r2SCAN + T-matrix and Boltzmann transport gives O$_\text{N}$ in wurtzite gallium mononitride (P6$_3$mc, no. 186) (+1 charge state, 1 × 10²⁰ defects per cm³, excluding scattering by free carriers, isotropic average) (remark: this method missed its lab check on dopants that give free carriers; the defect's scattering is probably a little low) a κ$_L$ (300 K, boundary MFP 20 nm) of 19.3 W m-1 K-1, a κ$_L$ (300 K, boundary MFP 100 nm) of 51.1 W m-1 K-1 and a κ$_L$ (300 K, boundary MFP 1000 nm) of 115 W m-1 K-1.

r2SCAN + T-matrix and Boltzmann transport gives B$_\text{Si}$ in 4H-carborundum (4H phase, 1×10²⁰ cm⁻³ defects on Si h sites, charge state -1, without free-carrier scattering, orientationally averaged) (remark: this method missed its lab check on dopants that give free carriers; the defect's scattering is probably a little low) a lattice thermal conductivity at room temperature with defect scattering from force-constant changes only of 377 W m-1 K-1.

PBEsol (partly with r2SCAN force constants) + T-matrix and Boltzmann transport gives B$_\text{Al}$ in B3 aluminium arsenide (neutral defects at 1e20 cm⁻³) (remark: the same calculation in r2SCAN missed its lab check) a lattice thermal conductivity at room temperature with defect scattering from the mass difference only of 66.1 W m-1 K-1 and a lattice thermal conductivity at room temperature with defect scattering from force-constant changes only of 46.3 W m-1 K-1.

r2SCAN + T-matrix and Boltzmann transport predicts that In$_\text{B}$ in cubic boron monoarsenide (F$\bar{4}$3m, no. 216) (neutral defects at 1e20 cm⁻³) (remark: this method missed its lab check) has a κ$_L$ (300 K, boundary MFP 20 nm) of 17.8 W m-1 K-1, a κ$_L$ (300 K, boundary MFP 100 nm) of 44.0 W m-1 K-1 and a κ$_L$ (300 K, boundary MFP 1000 nm) of 78.3 W m-1 K-1.

r2SCAN + T-matrix and Boltzmann transport gives H$_\text{P}$ in zinc-blende indium monophosphide (+2 charge state, H displaced from the lattice site on relaxation, without phonon–carrier scattering) (remark: this method missed its lab check on dopants that give free carriers; the defect's scattering is probably a little low) a κ$_{ph}$ (T = 300 K, n$_{def}$ = 1 × 10¹⁷ cm⁻³) of 62.4 W m-1 K-1, a κ$_L$ at room temperature with 1 × 10¹⁸ defects/cm³ of 53.1 W m-1 K-1, a phonon thermal conductivity at room temperature and a defect density of 1 × 10¹⁹ cm⁻³ of 33.2 W m-1 K-1, a κ$_{ph}$ (T = 300 K, N$_{def}$ = 1 × 10²⁰ cm⁻³) of 15.2 W m-1 K-1 and a lattice thermal conductivity at room temperature for a defect concentration of 1 × 10²¹ cm⁻³ of 5.67 W m-1 K-1.

HSE06 (partly with r2SCAN force constants) + T-matrix and Boltzmann transport predicts that Ru on B's site in zinc-blende BP (F-43m) (charge +1, no free-carrier scattering, 1e20 defects/cm³) (remark: the same calculation in r2SCAN missed its lab check on dopants that give free carriers; from a small supercell, whose images affect the defect strongly) has a κ$_L$ (300 K, boundary MFP 20 nm) of 27.7 W m-1 K-1, a κ$_L$ (300 K, boundary MFP 100 nm) of 61.7 W m-1 K-1 and a κ$_L$ (300 K, boundary MFP 1000 nm) of 99.6 W m-1 K-1.

PBEsol (partly with r2SCAN force constants) + T-matrix and Boltzmann transport gives Mo$_\text{Ga}$ in zinc-blende gallium monophosphide (F$\bar{4}$3m, no. 216) (1 × 10^20 defects per cm^3, each with charge +1 and 2 unpaired electrons, no phonon scattering by free carriers) (remark: the same calculation in r2SCAN missed its lab check on dopants that give free carriers; the defect's scattering is probably a little low; leaves out scattering by the defect's spin or reorientation; from a small supercell, whose images affect the defect strongly) a lattice thermal conductivity at room temperature with defect scattering from force-constant changes only of 57.5 W m-1 K-1.

PBEsol (partly with r2SCAN force constants) + T-matrix and Boltzmann transport predicts that Ni$_\text{i}$ in c-boron nitride (neutral defects at 1e20 cm⁻³) (remark: the same calculation in r2SCAN missed its lab check; rough, as a distortion around the defect is nearly unstable) has a κ$_L$ (300 K, boundary MFP 20 nm) of 50.7 W m-1 K-1, a κ$_L$ (300 K, boundary MFP 100 nm) of 105 W m-1 K-1 and a κ$_L$ (300 K, boundary MFP 1000 nm) of 150 W m-1 K-1.

r2SCAN + T-matrix and Boltzmann transport predicts that Y$_\text{Hf}$ in monoclinic hafnium(IV) oxide (-1 charge state, 1 × 10²⁰ defects per cm³, excluding scattering by free carriers, isotropic average) (remark: this method missed its lab check on dopants that give free carriers; the host's anharmonic force constants fit less well than usual) has a lattice thermal conductivity at room temperature with defect scattering from the mass difference only of 12.6 W m-1 K-1.

HSE06 (partly with r2SCAN force constants) + T-matrix and Boltzmann transport predicts that Si$_\text{Zn}$ in IGZO (R3m, no. 160) (orientationally averaged, ordered configuration, 1×10²⁰ cm⁻³ defects in the +2 charge state, without scattering by free carriers) (remark: the same calculation in r2SCAN missed its lab check on dopants that give free carriers; the defect's scattering is probably a little low; the real, disordered material conducts heat much less well) has a lattice thermal conductivity at room temperature with defect scattering from force-constant changes only of 17.7 W m-1 K-1.

r2SCAN + T-matrix and Boltzmann transport predicts that Ga$_\text{C}$ in carbon (Fd$\bar{3}$m, no. 227) (charge state -1, free-carrier scattering neglected) (remark: this method missed its lab check on dopants that give free carriers) has a κ$_{ph}$ (T = 300 K, n$_{def}$ = 1 × 10¹⁷ cm⁻³) of 2320 W m-1 K-1, a κ$_L$ at room temperature with 1 × 10¹⁸ defects/cm³ of 2160 W m-1 K-1, a phonon thermal conductivity at room temperature and a defect density of 1 × 10¹⁹ cm⁻³ of 1510 W m-1 K-1 and a κ$_{ph}$ (T = 300 K, N$_{def}$ = 1 × 10²⁰ cm⁻³) of 572 W m-1 K-1.

r2SCAN + T-matrix and Boltzmann transport predicts that N on Ge's site in diamond-cubic Ge (Fd-3m) (charge -1, no free-carrier scattering, 1e20 defects/cm³) (remark: this method missed its lab check on dopants that give free carriers; sensitive to a small gap between the defect's levels) has a κ$_L$ (300 K, boundary MFP 20 nm) of 7.22 W m-1 K-1, a κ$_L$ (300 K, boundary MFP 100 nm) of 14.5 W m-1 K-1 and a κ$_L$ (300 K, boundary MFP 1000 nm) of 24.7 W m-1 K-1.

PBEsol (partly with r2SCAN force constants) + T-matrix and Boltzmann transport gives F$_\text{i}$ in wurtzite beryllium monoxide (P6$_3$mc, no. 186) (-1 charge state, 1 × 10²⁰ defects per cm³, excluding scattering by free carriers, isotropic average) (remark: the same calculation in r2SCAN missed its lab check on dopants that give free carriers; the defect's scattering is probably a little low) a phonon thermal conductivity at room temperature including only the defect's force-constant perturbation and not its mass of 156 W m-1 K-1.

PBEsol (partly with r2SCAN force constants) + T-matrix and Boltzmann transport predicts that Au$_\text{Zn}$ in wurtzite zinc monoxide (P6$_3$mc, no. 186) (q = -1, Au relaxed off-site, no electron–phonon scattering, defect density 1e20 cm⁻³, isotropic average) (remark: the same calculation in r2SCAN missed its lab check on dopants that give free carriers; the defect's scattering is probably a little low) has a lattice thermal conductivity at room temperature with defect scattering from force-constant changes only of 30.6 W m-1 K-1.

PBEsol (partly with r2SCAN force constants) + T-matrix and Boltzmann transport predicts that Ag$_\text{Al}$ in corundum (aluminum(III) oxide) (q = -2, Ag relaxed off-site, no electron–phonon scattering, defect density 1e20 cm⁻³, isotropic average) (remark: the same calculation in r2SCAN missed its lab check on dopants that give free carriers; the defect's scattering is probably a little low; may not be converged in the phonon mesh) has a κ$_L$ (300 K, boundary MFP 20 nm) of 10.0 W m-1 K-1, a κ$_L$ (300 K, boundary MFP 100 nm) of 14.9 W m-1 K-1 and a κ$_L$ (300 K, boundary MFP 1000 nm) of 20.2 W m-1 K-1.

r2SCAN + T-matrix and Boltzmann transport gives Ir on Si's site in diamond cubic Si (Fd-3m) (neutral, 1 unpaired electron, 1e20 defects/cm³) (remark: this method missed its lab check; leaves out scattering by the defect's spin or reorientation; rough, as its electronic state depends on the k-points) a lattice thermal conductivity at room temperature with defect scattering from the mass difference only of 59.4 W m-1 K-1 and a lattice thermal conductivity at room temperature with defect scattering from force-constant changes only of 70.2 W m-1 K-1.

r2SCAN + T-matrix and Boltzmann transport gives As$_\text{i}$ in bixbyite diindium trioxide (Ia$\bar{3}$, no. 206) (+3 charge state, 1 × 10²⁰ defects per cm³, excluding phonon scattering by free carriers) (remark: this method missed its lab check on dopants that give free carriers; the defect's scattering is probably a little low; rough, as an atom is too loosely held to be harmonic) a κ$_L$ (300 K, boundary MFP 20 nm) of 2.76 W m-1 K-1, a κ$_L$ (300 K, boundary MFP 100 nm) of 3.49 W m-1 K-1 and a κ$_L$ (300 K, boundary MFP 1000 nm) of 4.15 W m-1 K-1.

PBEsol (partly with r2SCAN force constants) + T-matrix and Boltzmann transport gives As$_\text{Ga}$ in beta-gallium sesquioxide (C2/m, no. 12) (octahedral Ga position, charge q = 0, defect density 1e20 cm⁻³, isotropic average) (remark: the same calculation in r2SCAN missed its lab check) a lattice thermal conductivity at room temperature with defect scattering from the mass difference only of 17.0 W m-1 K-1 and a lattice thermal conductivity at room temperature with defect scattering from force-constant changes only of 15.5 W m-1 K-1.

r2SCAN + T-matrix and Boltzmann transport gives Cu$_\text{Al}$ in zinc-blende aluminum monophosphide (F$\bar{4}$3m, no. 216) (-2 charge state, 1 × 10²⁰ defects per cm³, excluding phonon scattering by free carriers) (remark: this method missed its lab check on dopants that give free carriers) a lattice thermal conductivity at room temperature with defect scattering from the mass difference only of 68.7 W m-1 K-1.

HSE06 (partly with r2SCAN force constants) + T-matrix and Boltzmann transport gives Na$_\text{Sn}$ in tetragonal rutile tin(IV) oxide (charge state -3, free-carrier scattering neglected, directionally averaged) (remark: the same calculation in r2SCAN missed its lab check on dopants that give free carriers; the defect's scattering is probably a little low; the change in the bonds probably reaches beyond the atoms calculated) a κ$_{ph}$ (T = 300 K, n$_{def}$ = 1 × 10¹⁷ cm⁻³) of 47.7 W m-1 K-1, a κ$_L$ at room temperature with 1 × 10¹⁸ defects/cm³ of 47.4 W m-1 K-1, a phonon thermal conductivity at room temperature and a defect density of 1 × 10¹⁹ cm⁻³ of 45.2 W m-1 K-1, a κ$_{ph}$ (T = 300 K, N$_{def}$ = 1 × 10²⁰ cm⁻³) of 33.4 W m-1 K-1 and a lattice thermal conductivity at room temperature for a defect concentration of 1 × 10²¹ cm⁻³ of 15.0 W m-1 K-1.

PBEsol (partly with r2SCAN force constants) + T-matrix and Boltzmann transport predicts that B on Zr's site in monoclinic ZrO2 (P21/c) (charge -1, B relaxed off the site, like an interstitial beside a vacancy, no free-carrier scattering, 1e20 defects/cm³, averaged over directions) (remark: the same calculation in r2SCAN missed its lab check on dopants that give free carriers; the defect's scattering is probably a little low; the host's anharmonic force constants fit less well than usual) has a κ$_L$ (300 K, boundary MFP 20 nm) of 4.30 W m-1 K-1, a κ$_L$ (300 K, boundary MFP 100 nm) of 5.95 W m-1 K-1 and a κ$_L$ (300 K, boundary MFP 1000 nm) of 7.67 W m-1 K-1.

r2SCAN + T-matrix and Boltzmann transport predicts that H on N's site in wurtzite AlN (P63mc) (charge +2, no free-carrier scattering, 1e20 defects/cm³) (remark: this method missed its lab check on dopants that give free carriers; the defect's scattering is probably a little low) has a κ$_L$ (⊥ c, 300 K) of 170 W m-1 K-1 and a κ$_{ph}$(300 K) along c of 154 W m-1 K-1.

HSE06 (partly with r2SCAN force constants) + T-matrix and Boltzmann transport predicts that Ge on As's site in zinc-blende InAs (F-43m) (charge -1, no free-carrier scattering, 1e20 defects/cm³) (remark: the same calculation in r2SCAN missed its lab check on dopants that give free carriers; the change in the bonds probably reaches beyond the atoms calculated) has a lattice thermal conductivity at room temperature with defect scattering from the mass difference only of 27.3 W m-1 K-1.

HSE06 (partly with r2SCAN force constants) + T-matrix and Boltzmann transport predicts that Cd$_\text{Ga}$ in ZB gallium monoarsenide (-1 charge state, 1 × 10²⁰ defects per cm³, excluding phonon scattering by free carriers) (remark: the same calculation in r2SCAN missed its lab check on dopants that give free carriers) has a lattice thermal conductivity at room temperature with defect scattering from the mass difference only of 39.6 W m-1 K-1.